{"formula": "zinc-blende SiGe", "sg": "F-43m", "xc": "PBEsol", "remark": "doubtful", "mixing energy relative to Ge and Si in the Fd-3m structure [meV per atom]": 14.78}
{"formula": "Si3Ge5", "sg": "P-43m", "xc": "LDA", "remark": "doubtful: it includes the strain energy of another functional's geometry", "mixing energy relative to Ge and Si in the Fd-3m structure [meV per atom]": 15.95}